Simulation summary

Task: estimate the MS2 result for ordered Ge0.375Si0.625 in No. 215 (remark: doubtful: it includes the strain energy of another functional's geometry).
Answer: energy of formation 0.03 eV per atom

Q: What does r2SCAN+SOC give for LiRh6Si4 in No. 187?
A: The energy of formation is -0.81 eV per atom.

Q: What does r²SCAN give for W3Cr in Fm-3m?
A: The energy of formation is 0.12 eV per atom.

Q: What does LDA give for Ba6MgZnO8 in R32 (remark: doubtful: it includes the strain energy of another functional's geometry)?
A: The energy of formation is -2.62 eV per atom.

Q: What does vdW-DF-cx give for Ni2RuW in No. 123?
A: The energy of formation is -0.04 eV per atom.

Q: What does r2SCAN+D3(BJ) give for Ag2BeO4Ti in No. 121?
A: The energy of formation is -1.94 eV per atom.

Q: What does optB86b-vdW give for CsHfLi2RbSe4 in No. 3 (remark: doubtful: it includes the strain energy of another functional's geometry)?
A: The energy of formation is -1.36 eV per atom.

Q: What does MS0 give for HfReTi2 in No. 71?
A: The energy of formation is -0.25 eV per atom.

Task: estimate the HSE result for Ge2S2Se4Te in No. 5 (remark: doubtful: it includes the strain energy of another functional's geometry).
Answer: energy of formation -0.06 eV per atom

Task: estimate the GGA-PBEsol result for SSe2TeZn4 in No. 115.
Answer: energy of formation -0.61 eV per atom

Task: estimate the SevenNet-l3i5 (machine-learned potential) result for KRb3Br3ClF4 in Amm2.
Answer: energy of formation -1.88 eV per atom

Q: What does TPSS give for Ca2CuIO2 in No. 166 (remark: doubtful: it includes the strain energy of another functional's geometry)?
A: The energy of formation is -2.01 eV per atom.

Q: What does PET-MAD-S 1.6 (machine-learned potential) give for K3S4Ta in No. 215?
A: The energy of formation is -1.44 eV per atom.

Task: estimate the GGA-PBEsol result for Zn3S2Se in P-4m2.
Answer: energy of formation -0.77 eV per atom

Q: What does PET-MAD-S 1.6 (machine-learned potential) give for CdCsI6Sc in No. 149?
A: The energy of formation is -1.43 eV per atom.

Task: estimate the r²SCAN result for LaY5Sc2O12 in P1.
Answer: energy of formation -3.85 eV per atom

Q: What does HSE give for B2Ga2P3Sb in No. 160 (remark: doubtful: it includes the strain energy of another functional's geometry)?
A: The energy of formation is -0.15 eV per atom.

Task: estimate the MACE-MPA-0 (machine-learned potential) result for C4Ta2WZr in No. 65.
Answer: energy of formation -0.57 eV per atom

Q: What does SCAN give for HfPt4Sb4Ti2 in No. 121 (remark: doubtful: it includes the strain energy of another functional's geometry)?
A: The energy of formation is -1.06 eV per atom.

Task: estimate the HSE result for Br5CdClRbY in No. 1.
Answer: energy of formation -1.82 eV per atom

Task: estimate the SCAN result for TiPdCu2 in Pmmn (remark: doubtful: it includes the strain energy of another functional's geometry).
Answer: energy of formation -0.36 eV per atom

Q: What does GGA-PBEsol give for InSc3Ag2 in P4/mmm?
A: The energy of formation is -0.38 eV per atom.

Q: What does r²SCAN give for Al3BP3Sb in No. 156?
A: The energy of formation is -0.20 eV per atom.

Task: estimate the PET-OMat-S (machine-learned potential) result for Pt3Ta2 in No. 139.
Answer: energy of formation -0.63 eV per atom